Calculated properties

At the r2SCAN + spin-orbit coupling level, Ag2 S6 Sc2 Zr1 (No. 162) (remark: The undoped crystal's own electrons and holes change the coefficient by 10 μV/K or more up to 10¹⁸ per cm³ at 900 K, and the second set's often at heavier doping and lower temperature too. Those values hang on the gap, and on giving electrons and holes the same relaxation time. r2SCAN usually makes a gap too narrow. HSE06 gives these bands a gap of 1.69 eV) shows a undoped Seebeck coefficient with scattering by density of states (600 K) of -192 μV/K and a undoped Seebeck coefficient with scattering by density of states (900 K) of -35 μV/K.
According to r2SCAN, Ag4 Ho3 Sn4 (No. 71) (remark: has imaginary modes) has a highest phonon frequency of 194 cm-1.
At the r2SCAN level, Sc2Pt (Pnma) shows a phonon energy below which half of the resistivity at 77 K lies of 8.9 meV.
According to r2SCAN, Bi1 Ca2 Nb1 O6 (No. 36) (at 300 K) has a median free path (heat carriers) of 6.8 nm, a median speed (heat carriers) of 2.2 km/s and a median lifetime (heat carriers) of 2.8 ps.
According to r2SCAN, In3 Zr1 (No. 139) has a rms displacement at 298 K (Zr, c) of 0.072 Å, a rms displacement at 298 K (Zr, perpendicular to c) of 0.076 Å, a rms displacement at 298 K (In, c) of 0.099 Å and a rms displacement at 298 K (In, perpendicular to c) of 0.089 Å.
According to r2SCAN+U, cubic PbMnO3 (remark: has imaginary modes) has a most imaginary phonon frequency of -165 cm-1.
At the r2SCAN level, beta-ZrSi shows a formation energy of -0.98 eV per atom. In the lab, ZrSi (phase not stated) shows a formation enthalpy of -0.802 eV/atom (298 K).
At the r2SCAN level, 10H-ZnS shows a highest mode slope of 4.8 cm-1/GPa, a highest mode Gruneisen parameter of 1.11, a least Gruneisen parameter of modes from 50 cm-1 of -1.1 and a bulk modulus of 78 GPa. Experimentally, ZnS (phase not stated) has a bulk modulus of 77.1 GPa.
At the r2SCAN + spin-orbit coupling level, electrons in Ba2Cu2O5 (Pna21) (remark: The undoped crystal's own electrons and holes change the coefficient by 10 μV/K or more up to 10¹⁸ per cm³ at 900 K, and the second set's often at heavier doping and lower temperature too. Those values hang on the gap, and on giving electrons and holes the same relaxation time. r2SCAN usually makes a gap too narrow. HSE06 gives these bands a gap of 2.54 eV; The electrons are so heavy that they may hop rather than move in bands, which the calculation assumes) shows a highest power factor over relaxation time (300 K) of 8.9 ×10¹⁰ W/(m K² s), a highest power factor over relaxation time (600 K) of 12 ×10¹⁰ W/(m K² s) and a highest power factor over relaxation time (900 K) of 14 ×10¹⁰ W/(m K² s).
At the r2SCAN + spin-orbit coupling level, p-type carriers in ordered MgTe0.8S0.2 (No. 119) shows a Seebeck coefficient at 900 K (doping 1e+18 per cm³) of 708 μV/K, a Seebeck coefficient at 900 K (doping 1e+19 per cm³) of 510 μV/K, a Seebeck coefficient at 900 K (doping 1e+20 per cm³) of 318 μV/K and a Seebeck coefficient at 900 K (doping 1e+21 per cm³) of 152 μV/K.
According to r2SCAN+rVV10, ordered Cs2.5Na0.5Bi (No. 194) has a computed band gap of 0.20 eV.
At the r2SCAN+U level, Bi2NiO6 (Pnnm) (at 600 K) shows a frequency below which heat is carried in 100 nm grains (50%) of 71 cm-1 and a frequency below which heat is carried in 100 nm grains (90%) of 139 cm-1.